Within DFT (r2SCAN), Ge on Si's site next to N on O's site in α-quartz SiO2 (P3221) (charge 0, C1 symmetry, local vibrational mode: the only one, an asymmetric Si-N-Ge stretch, in a phonon gap) (remark: its lab check passed, but had no case like this) is found to have a harmonic wavenumber of 977 cm-1, a harmonic wavenumber (¹⁵N in place of ¹⁴N at the defect's N) of 953 cm-1 and a harmonic wavenumber (³⁰Si in place of ²⁸Si at a Si 1.72 Å from the defect's N) of 971 cm-1.
P on C's site next to interstitial H in 4H-SiC (P63mc) (4H polytype, charge 0, Cs symmetry, local vibrational mode: the 3rd highest of 3) was studied in RPBE at r2SCAN's lattice, where its harmonic wavenumber equals 1293 cm-1.
The band of the Ga-H stretch of GaH bonded to three N (one mode per cell) at the reacting site before the step H* + H* → H2(g) (at two bonded surface atoms (Ga-H and N-H)) on otherwise clean GaN(10-10) (1.3 nm² cell) was studied in DFT (PBEsol), where its harmonic wavenumber equals 1944 cm-1.
The band of the rock of PH2 bonded to Si (one mode per cell) at the reacting site after the step PH3(g) → PH2* + H* (at two neighbouring top atoms (bare Si and bare Si)) on otherwise H-terminated Si(111) (1.2 nm² cell) was studied in rev-vdW-DF2 (remark: the product may have lower forms), where its harmonic wavenumber equals 670 cm-1.
The (Sn_Ga + O_i) complex in Ga1 In1 O4 Zn1 (P2/m, monoclinic) (Ga and Zn ordered in rows, charge -1, Cs symmetry, local vibrational mode: the highest of 2 found about its light atoms, mainly a stretch of Sn-O) was studied in PBEsol at r2SCAN's lattice (remark: its lab check passed, but had no case like this; further local modes may be missing), where its harmonic wavenumber equals 805 cm-1.
The band of the bend of NH bonded to Al and Si (mixed with the Al-N stretch of NH bonded to Al and Si; symmetric Si-C stretch of CH3 bonded to Si; the lower in wavenumber of 2 such; one mode per cell) at the reacting site after the step N-H* + SiMe3(NMe2) → N-SiMe3* + HNMe2 on AlN(10-10) surface with each top-layer Al capped by one NH2 and each top-layer N by one H (0.9 nm² cell) was studied in rev-vdW-DF2 (remark: the product may have lower forms; less sure, as it couples to atoms that were held), where its harmonic wavenumber equals 537 cm-1.
Within rev-vdW-DF2, the band of the bend of NH bonded to two Si (mixed with the antisymmetric Si-N stretch of NH bonded to two Si; one mode per cell) at the reacting site after the step N-H* + Hf(NMe2)4 → N-Hf(NMe2)3* + HNMe2 on β-Si3N4(0001) with 6.0 NH2 and 6.0 NH per nm² (1.5 nm² cell) (remark: such values missed their lab check in r2SCAN+rVV10; the product may have lower forms) is found to have a harmonic wavenumber of 1128 cm-1.
Within r2SCAN+rVV10, the band of the bend of OH bonded to two Al (the 2nd highest in wavenumber of 3 such; 2 modes per cell) at the reacting site before the step O-H* + SiCl4 → O-SiCl3* + HCl on hydroxylated α-Al2O3(0001), with 15.3 bridging OH per nm² (1.4 nm² cell) (remark: such values missed their lab check in r2SCAN+rVV10; less sure, as it couples to atoms that were held) is found to have a harmonic wavenumber (intensity-weighted mean) of 807 cm-1 and a harmonic wavenumber with D in place of H of 637 cm-1.
Within DFT (r2SCAN), the (N_P + O_P) complex in zinc-blende InP (F-43m, cubic) (charge 0, Cs symmetry, local vibrational mode: the 3rd highest of 6, mainly a stretch of In-N) is found to have a harmonic wavenumber of 400 cm-1, a harmonic wavenumber (64-site cell, one k-point) of 401 cm-1, a harmonic wavenumber (¹⁸O in place of ¹⁶O at the defect's O) of 400 cm-1 and a harmonic wavenumber (¹⁵N in place of ¹⁴N at the defect's N) of 388 cm-1.
The (Si_Hf + F_i) complex in monoclinic HfO2 (charge -1, C1 symmetry, local vibrational mode: the highest of 4, shared by the defect's Si and F) was studied in RPBE at r2SCAN's lattice (remark: its lab check passed, but had no case like this), where its harmonic wavenumber equals 1063 cm-1.
The band of the symmetric Cu-N stretch of NH bonded to C and two Cu (one mode per cell) at the reacting site after the step aniline → NHPh* + H* (aniline dissociates at a bond to H) on bare Cu(111) surface (0.9 nm² cell) was studied in DFT (PBEsol) (remark: such values missed their lab check in r2SCAN+rVV10; the product may have lower forms), where its harmonic wavenumber equals 347 cm-1.
Within DFT (PBEsol), the band of the bend of H bonded to two Si (the lower in wavenumber of 2 such; one mode per cell) at the reacting site after the step H* + H* → H2(g) (with both atoms from the first of two neighbouring top atoms that aren't dimerised (SiH-H and SiH-H); each site atom also has an outer H) on H-covered Ge(001)-2×1, with its top layer of Si (2.6 nm² cell) (remark: the product may have lower forms) is found to have a harmonic wavenumber of 511 cm-1.
gaseous SnF2Cl⁺ (singlet, cation of: chlorodifluorotin) was studied in ωB97X-D3(BJ), where its harmonic wavenumber (mode 1 of 6 in ascending order) equals 116 cm-1, its harmonic wavenumber (mode 2 of 6 in ascending order) equals 143 cm-1, its harmonic wavenumber (mode 3 of 6 in ascending order) equals 163 cm-1, its harmonic wavenumber (mode 4 of 6 in ascending order) equals 464 cm-1, its harmonic wavenumber (mode 5 of 6 in ascending order) equals 730 cm-1 and its harmonic wavenumber (mode 6 of 6 in ascending order) equals 746 cm-1.
The (v_O + H_i) complex in c-In2O3 (charge +1, C1 symmetry, local vibrational mode: the 2nd highest of 3) was studied in DFT (r2SCAN) (remark: the H fills the vacancy), where its harmonic wavenumber equals 788 cm-1.
The (As_C + N_C) complex in cubic diamond (C) (charge 0, Cs symmetry, local vibrational mode: the only one found about its light atoms) was studied in RPBE at r2SCAN's lattice (remark: further local modes may be missing), where its harmonic wavenumber equals 1468 cm-1.
The point defect H_i in monoclinic ZrO2 (P21/c, monoclinic) (charge -1, C1 symmetry, local vibrational mode: the 2nd highest of 3) was studied in DFT (r2SCAN), where its harmonic wavenumber equals 1346 cm-1 and its harmonic wavenumber (D in place of the defect's H) equals 967 cm-1.